Calculated properties

Within r2SCAN, Zn and Si co-doped wurtzite AlN (8.33% and 8.33% of cation sites, respectively) ((0001) film, in-plane biaxial strain +3%, a single quasi-random Al40Zn4Si4N48 configuration) (remark: not checked against measurements) is found to have a unit-cell parameter a of 3.198 Å and a c of 4.906 Å.
Si2H6* → 2 SiH3* on O-precovered Mo(110) (10.7 O/nm²) (periodic surface cell of 1.12 square nanometres) was studied in harmonic transition-state theory on r2SCAN+rVV10//rev-vdW-DF2 (remark: the same calculation in rev-vdW-DF2 missed its lab check on clean surfaces' barriers; the layer rearranges into a higher form than its reference, and a lower one may exist; an adsorbate has partly split; an adsorbed state may be short-lived; it may split as it lands; the layer has a lower arrangement that the search missed), where its base-10 logarithm of the forward reaction rate constant in s⁻¹ at 200 °C equals 6.2, its base-10 logarithm of the forward reaction rate constant in s⁻¹ at 300 °C equals 7.4 and its base-10 logarithm of the forward reaction rate constant in s⁻¹ at 400 °C equals 8.2.
The reaction O-H* + O-SiCl3* → (O)2SiCl2* + HCl (later ligand exchange; following O-H* + SiCl4 → O-SiCl3* + HCl; the grafted Si is bonded to one O of the surface) on OH-covered a-SiO2 with 4.1 OH nm⁻² (1.45 nm² simulation cell) was studied in HSE06-D3(BJ)//r2SCAN+rVV10 (remark: r2SCAN+rVV10 missed its lab check on barriers; one patch of a glass that a learned potential made), where its activation energy equals 1.23 eV and its reverse barrier height with respect to the products in their adsorbed state equals 1.05 eV.
The point defect Al_Y in C-type yttrium(III) oxide (ground-state structure at each charge state q) was studied in r2SCAN (remark: not checked against measurements), where its relaxation volume in charge state -1 with the Fermi level at the valence band maximum equals -9.9 Å^3 and its V_rel (q = -1, E_F = CBM) equals -14.2 Å^3.
a 2-atom Co cluster on the bare RuO2(110) surface (adsorption only, no surface reaction) was studied in RPBE (remark: the same calculation in r2SCAN+rVV10 missed its lab check; rests on an intact structure that is metastable against reacting with the surface; the slab's magnetism may be an artefact), where its energy of the heaped or upright form less the flat-lying form equals 1.22 eV.
Within optB88-vdW//r2SCAN+rVV10, the reaction pyrrole → C4H4N* + H* (by C-H scission, with the H going to the surface's N) on TiN (100), bare (1.16 nm² periodic slab model) (remark: r2SCAN+rVV10 missed its lab check on barriers; its electronic state is in doubt) is found to have an E_TS − E_IS, with the adsorbed state as initial state (IS) of 1.35 eV and a ΔE_TS (vs. separated reactants) of 0.57 eV.
An O atom (bonded to 2 In and 1 Zn; 2.76 Å from the defect) at an O vacancy (charge +2; the missing O was bonded to 2 In and 1 Ga; nearest metals In at 2.6 Å, In at 2.6 Å, Zn at 2.8 Å, In at 2.9 Å and Ga at 3.1 Å) in a-InGaZnO4 obtained at a quenching rate of 270 K ps⁻¹ was studied in HSE06 on r2SCAN geometries (remark: such values missed their lab check; a learned potential made the glass), where its ¹⁷O quadrupolar coupling constant C_Q equals 6.15 MHz.
Within HSE06, the point defect Fe_Ga in β-gallia (No. 12) (ground-state structure at each charge state q) (remark: the supercell may bias an open shell's anisotropy; not checked against measurements) is found to have a (0/-1) charge transition level above the VBM at -1.5% hydrostatic volume change of 3.805 eV, a (0/-1) charge transition level above the VBM at +1.5% hydrostatic volume change of 3.688 eV, a thermodynamic transition level ε(0/-1) relative to the valence band maximum under -2% biaxial strain in the (001) plane of 3.863 eV, a thermodynamic transition level ε(0/-1) relative to the valence band maximum under +2% biaxial strain in the (001) plane of 3.503 eV, a defect level E(0/-1) − E_v, uniaxially stressed along [100] to -1% strain of 3.753 eV and a defect level E(0/-1) − E_v, uniaxially stressed along [100] to +1% strain of 3.738 eV.
Si2Cl6 adsorbed on H/Si(100)-(2×1) at one H per dimer atom (1.18 nm² periodic slab model) was studied in r2SCAN+rVV10, where its shortest distance from the molecule's Si to the surface's H equals 2.76 Å.
Within r2SCAN, one impact of a neutral 75 eV Ar atom on clean Cu(111) surface (snapshot at peak force on a projectile launched straight down at a 0 K slab, toward a spot 0.1 Å from the highest Cu atom, on a line 0.10 Å from a top Cu and 1.36 Å from another Cu 2.1 Å below the top) (remark: not checked against measurements; the pseudopotentials make the closest collision's repulsion too high; one trajectory, not a mean) is found to have an E_pot − E_pot(slab at rest, projectile at ∞) of 46.75 eV.
The reaction Si-O + H2O → Si-OH + H-O of one molecule with one Si-O bond in a-La2Si2O7 (at a 1.64 Å scissile bond chosen as representative, where the attacked silicon has 4 O ligands and the leaving oxygen binds 1 Si and 2 La at 95° and 118° to the bond) was studied in r2SCAN+rVV10 (remark: a learned potential made the glass; the highest of 3 saddles; a higher saddle may lie on the way), where its calculated electronic gap of the cell at k = 0 in the transition state (TS) equals 4.74 eV.
gaseous ZnMeI (name: iodo(methyl)zinc) was studied in PBE0-D3(BJ)//ωB97X-D3(BJ) (remark: not checked against measurements; probably a little low, as the bonds to iodine come out too short), where its vertical detachment energy of the anion equals 1.41 eV.
P-doped 2H-WSe2 (P63/mmc) with 1.56% of Se sites substituted (5.0×10²⁰ cm⁻³) (ordered uncharged dopants in a bulk layered crystal, r2SCAN+rVV10-optimized lattice of the undoped material, spin-orbit effects ignored) was studied in r2SCAN on r2SCAN+rVV10 geometries (remark: not checked against measurements), where its zone-folding-corrected Fermi velocity ratio v_F(doped)/v_F(undoped band) equals 0.90, its Fermi-surface spectral weight of the unfolded band equals 72 %, its P character of the band at the Fermi surface equals 5.7 % and its host band weight on the substitution site before doping (at the Fermi surface) equals 0.4 %.
Within B3LYP-D4/C-PCM, the intermediate in the aqueous oxidation of the Ge-Si bond of Ge(OH)2F-SiH3 (a cluster model of SiGe) by peracetic acid (3 further explicit waters, etchant at 1 mol/L, multistep oxidation; at this point: adduct) is found to have a Ge-Si bond distance (bond to the leaving group) of 2.401 Å.
Ge on Sb's site in orthorhombic Sb2Se3 (Pnma) (on the 4c site with 6 Se neighbours at a mean 2.95 Å, with the pure elements as reservoirs) was studied in r2SCAN+rVV10 with HSE06 band edges (remark: not checked against measurements), where its midgap formation energy equals 0.35 eV and its q minimizing the formation energy E_f(q) at E_F = E_g/2 above the VBM equals -1 e.
Within rev-vdW-DF2, Al-terminated RuAl(100) with an adlayer of CN (periodic surface cell of 1.07 square nanometres) is found to have a WF at 0.9 per nm² of 3.84 eV, a q_Bader per adsorbate (average, 0.9 nm⁻²) of -1.07 e, a WF at 3.7 per nm² of 4.91 eV, a q_Bader per adsorbate (average, 3.7 nm⁻²) of -1.03 e, a WF at 5.6 per nm² of 5.39 eV and a q_Bader per adsorbate (average, 5.6 nm⁻²) of -1.00 e.
Within transition-state theory on PBE0-D3(BJ), the gas-phase reaction MoI4 + H2 → MoHI3 + HI (remark: not checked against measurements; the saddle lies below the separated products; oxidative addition wasn't searched) is found to have a lg(k′/s⁻¹) at 200 °C and 100 Pa coreactant partial pressure, pseudo-first-order of -8.0, a lg(k′/s⁻¹) at 300 °C and 100 Pa coreactant partial pressure, pseudo-first-order of -5.7 and a lg(k′/s⁻¹) at 400 °C and 100 Pa coreactant partial pressure, pseudo-first-order of -4.1.
the O adatom on H-terminated Ge(100)(2×1), both atoms of each dimer bearing one H (surface concentration 0.78E14 cm-2) was studied in HSE06-D3//r2SCAN+rVV10 (remark: not checked against measurements; at best metastable, as a reacted form is lower in r2SCAN+rVV10; a bond of the surface opens), where its E_slab+ads − E_slab − E_ads,free equals -5.09 eV and its E_ads (vs. ½ O2) equals -2.37 eV.
Within HSE06 ΔSCF on r2SCAN+rVV10 geometries, a surface Al atom (bonded to 6 O; 3.6 Å below the surface's top heavy atom; one of 14 alike) of chlorinated α-Al2O3(0001), with 5.1 terminal Cl and 5.1 bridging OH per nm² (remark: its lab check passed, but had no case like this) is found to have an Al 2p3/2 core-level shift with respect to the substrate line of -0.27 eV.
solid Mo(C5H4tBu)2Br2 (molecular solid, space group P21212, 2 formula units in the primitive cell) was studied in rev-vdW-DF2 (remark: this method missed its lab check on differences between like compounds), where its ZPE(gas) − ZPE(crystal) equals -2.9 kJ mol⁻¹.
An O atom (bonded to 3 In and 1 Ga at 1.86 to 2.40 Å) in amorphous In-Ga-Zn oxide (In:Ga:Zn = 4:2:3) (defect-free, quenched sample 2) was studied in LAK on r2SCAN geometries (remark: such values missed their lab check; a learned potential made the glass), where its ¹⁷O quadrupolar coupling constant C_Q equals 2.64 MHz.
the gas-phase dissociative ionization e⁻ + BH2Et → BH2⁺ + C2H5 + 2 e⁻ was studied in CCSD(T)//ωB97X-D3(BJ) (remark: not checked against measurements), where its thermodynamic threshold energy at 0 K equals 12.54 eV.
Within DD-RSH-CAM, the point defect Fe_Zr in monoclinic zirconium oxide (remark: less sure for a partly filled d or f shell; this method missed its lab check) is found to have a trap level E_t − E_v (2+/+) of 1.10 eV, a trap depth E_c − E_t (2+/+) of 5.19 eV, a trap level E_t − E_v (−/2−) of 4.45 eV and a trap depth E_c − E_t (−/2−) of 1.84 eV.
An O atom (bonded to 4 In; 3.78 Å from the defect) at an O vacancy (charge 0; the missing O was bonded to 3 In and 1 Zn; nearest metals In at 1.7 Å, In at 1.8 Å, In at 2.7 Å, Zn at 2.7 Å and In at 3.6 Å) in non-crystalline In–Ga–Zn oxide with [In]:[Ga]:[Zn] = 5:1:3 was studied in r2SCAN (remark: such values missed their lab check; a learned potential made the glass), where its ¹⁷O quadrupolar coupling constant C_Q equals 4.26 MHz and its quadrupole asymmetry parameter η equals 0.18.
the aqueous cleavage of the Si-N bond of Si(OH)3-NH2 (a cluster model of silicon nitride) by water (helped by acetic acid) (3 additional explicit H₂O, etchant at 1 mol L⁻¹, alternative pathway (associative) rather than the lowest found) was studied in ωB97M-V/C-PCM//B3LYP-D4 (remark: this method missed its lab check; ωB97M-V's Si-N barriers are far below those from measured etch rates), where its Gibbs free energy of activation ΔG‡ at 25 °C for the greatest climb from the reactants or any previously reached minimum equals 21.2 kJ mol⁻¹.
gaseous BH(NH3) (name: amminehydridoboron) was studied in ωB97M-V//ωB97X-D3(BJ) (remark: the ion is at best metastable), where its B(2p) character of the attached electron's orbital after anion fragmentation equals 99 % and its excess-electron orbital RMS radius, dissociated anion equals 2.1 Å.
[InCl4(H2O)2]− in water (distorted octahedral, S = 0) was studied in ωB97M-V/SMD//B3LYP-D4 with no outer waters, where its IAO charge on In equals 1.10 e, its IAO charge per coordinated Cl (avg.) equals -0.59 e, its IAO charge per coordinated H2O (avg.) equals 0.12 e and its IAO partial charge of the most positively charged hydrogen atom equals 0.428 e.
Within rev-vdW-DF2//r2SCAN+rVV10, initially bare m-HfO2(-111) after substitution of 10.7 O/nm² by 2 F per O removed (in-plane supercell area: 1.31 nm2) (remark: a rebuilt layer, which a real surface needn't reach) is found to have a vacuum potential energy step change from the unmodified surface, relative to the deep-slab potential of 1.91 eV.
Within HSE06, F interstitial in amorphous In-Ga-Zn-O (In:Ga:Zn = 1:3:6) (fluoride site at q = -1, bond lengths F–Ga 1.95 Å and F–Zn 2.02 Å, E_F at the CBM, referenced to ½F2) (remark: a learned potential made the glass; not checked against measurements; one site in one model) is found to have a formation energy of the defect in the -1 charge state of -3.73 eV.
F_i-Ge_In in bixbyite indium sesquioxide (No. 206) (charge +1, spin 1/2, on the In site with 6 O at a mean 2.18 Å, about C1 symmetry, nucleus: In with 1 F at 2.14 Å and 6 O at 2.14 to 2.29 Å, 2.29 Å from the atom with the most spin) was studied in DD-PBE0 on HSE06 geometries (remark: a lower, rearranged state exists; the isotropic part lacks core polarization), where its isotropic part of the ¹¹⁵In hyperfine interaction equals -32.4 MHz and its b(¹¹⁵In) (A∥ = a + 2b) equals -0.89 MHz.
Within RPBE//rev-vdW-DF2, Si-terminated Mo5Si3(110) with an adlayer of Cl atoms (periodic surface cell of 1.01 square nanometres) (remark: not checked against measurements; the surface itself rearranges) is found to have a mean energy of formation per adsorbate from Cl2(g) at 14.9 per nm² of -0.53 eV.
Within ωB97M-V//ωB97X-D3(BJ), the gas-phase dissociation Bi(vinyl)3 → Bi(vinyl)2 + C2H3 (remark: not checked against measurements) is found to have a D_0 of 2.40 eV.